DFT results

With DFT (r2SCAN), we obtain for CoPtCu2(100) (I4/mmm) (7.3-Å-thick slab) a work function of 4.7 eV.
With rev-vdW-DF2, we obtain for Sr2Cu(101) (I4/mcm) (10.3-Å-thick slab) (remark: doubtful: the cells may differ in a second way, such as a distortion that only some of them made, so their differences needn't come from the stated change) a work function of 2.7 eV.
Calculations on Bi5Se8(001) (F-43m) (17.9-Å-thick slab) with HISS yield a work function of 5.5 eV.
Calculations on Ta3Mo2Rh(010) (Cmmm) (20.1-Å-thick slab) with mBEEF yield a work function of 4.8 eV.
Calculations on Co2Pd3Ni4(110) (C2/m) (10.2-Å-thick slab) with HSE12 yield a work function of 4.3 eV.
Calculations on FeNi2(110) (I4/mmm) (5.2-Å-thick slab) with WC yield a work function of 4.6 eV.
Calculations on a (110) film of Ta2AuAl (about 8 Å thick, with Sn for the outermost Al) with DFT (PBEsol) yield a work function of 4.5 eV.
With r2SCAN+rVV10, we obtain for the (001) surface of Ru4Ni3 (C2/m) (15.2 Å film) a work function of 4.8 eV.
With DFT (PBEsol), we obtain for NbW4Mo(100) (C2/m) (7.8-Å-thick slab) a work function of 4.4 eV.
With hybrid DFT (HSE06), we obtain for KAu3Sn3(010) (Pmmn) (11.5-Å-thick slab) a work function of 4.0 eV.
With hybrid DFT (HSE06), we obtain for VCu2(10-10) (P6/mmm) (17.9-Å-thick slab) (remark: doubtful) a work function of 5.1 eV.
With hybrid DFT (HSE06), we obtain for the (10-10) surface of Mg2Ge (P-62m) (18.5 Å film) a work function of 3.6 eV.
With DFT (PBEsol), we obtain for InSnBi(110) (F-43m) (10.3-Å-thick slab) a work function of 4.1 eV.
With TASK, we obtain for Sc4Cu2ZnAl(11-20) (R-3m) (11.6-Å-thick slab) a work function of 3.4 eV.
With r2SCAN+SOC, we obtain for BaCuSi(11-20) (P-6m2) (8.2-Å-thick slab) a work function of 2.8 eV.
With rMS-RPBEl, we obtain for Sr2GeAsSb(010) (P-1) (14.0-Å-thick slab) a work function of 3.1 eV.
With DFT (LDA), we obtain for Zr3S(100) (I-4) (10.7-Å-thick slab) a work function of 3.7 eV.
With DFT (r2SCAN), we obtain for Mg2ScPd(110) (F-43m) (7.1-Å-thick slab) a work function of 3.8 eV.
Calculations on the (110) surface of ZrPt5Zn4 (P4/mmm) (8.2 Å film) with vdW-DF3-opt2 yield a work function of 4.7 eV.
Calculations on Cr5Al(101) (P4/mmm) (8.2-Å-thick slab) with DFT (PBEsol) (remark: doubtful) yield a work function of 3.9 eV.
Calculations on the (110) surface of SrAuAg (Pnma) (4.0 Å film) with optB88-vdW (remark: doubtful) yield a work function of 2.7 eV.
Calculations on the (100) surface of TiTa (Cmmm) (9.3 Å film) with optPBE-vdW (remark: doubtful: the cells may differ in a second way, such as a distortion that only some of them made, so their differences needn't come from the stated change) yield a work function of 4.6 eV.
With DFT (PBEsol), we obtain for RuNi5(010) (Pmmn) (7.5-Å-thick slab) a work function of 5.0 eV.
Calculations on Zr2O(11-20) (P-3m1) (8.2-Å-thick slab) with MS-PBEl yield a work function of 2.8 eV.